Calculated properties

Crystal & System & Method & Remark & Result \\
\hline
W_Ga + H near the interface of amorphous SiO$_2$ on amorphous InGaZnO$_4$ & within non-crystalline InGaZnO$_4$, 2.7 Å from interface no. 1 & HSE & one site in one model; one charge is only metastable; the glass itself may hold the carrier; includes a wider rearrangement of the stack; this method missed its lab check & +2/+1 CTL referenced to the VBM of amorphous InGaZnO$_4$ 2.77 eV \\
near-interface oxygen vacancy in a-Al$_2$O$_3$/a-InGaZnO$_4$ & distance to interface 2 = 5.1 Å, in a-InGaZnO$_4$, nearest neighbors 2 × In, 2 × Zn & TASK & one site in one model; the glass itself may hold the carrier; includes a wider rearrangement of the stack; not converged with the cell's size; a lower structure may be missing; the same calculation in HSE06 missed its lab check & +2/0 CTL referenced to the VBM of amorphous InGaZnO$_4$ 1.89 eV \\